DFT results

Task: estimate the LC-ωPBE-D3(BJ)/SMD//B3LYP-D4 result for OH⁻ cleavage of the Si–H bond of SiH(NH2)2–H in water, a hydrogen-rich nitride or polysilazane cluster model (associative pathway, 3 additional explicit waters, etchant concentration 1 mol/L) (remark: this method missed its lab check; the change with temperature is unreliable).
Answer: log10 of the reaction rate per bond in 1/s from the Eyring equation at 80 °C with 1 M etchant 1.9

Task: estimate the ωB97X-D3(BJ) result for gaseous Co(C2Me2)(CO)2(NO)⁻ (doublet, anion of: (2-butyne)dicarbonyl(nitrosyl)cobalt).
Answer: Hirshfeld atomic charge of Co -0.01 e, Hirshfeld charge on the 2-butyne ligand -0.25 e, Hirshfeld charge per carbonyl ligand -0.12 e, net Hirshfeld charge of the nitrosyl ligand -0.50 e, spin population (Hirshfeld) of the cobalt atom -0.79 and Hirshfeld spin population on the 2-butyne ligand 0.01